Simulation summary

With hybrid DFT (HSE06), we obtain for the Au_Sn defect in Ti5Sn3 [P63/mcm, no. 193] (substituted fraction x = 1/12) a substitution energy of 0.5 eV.